Calculated properties

zinc telluride (ZnTe), Mg at the Zn position, charge-neutral
functional: r²SCAN
displacement of Mg from the lattice site: 0.00 Å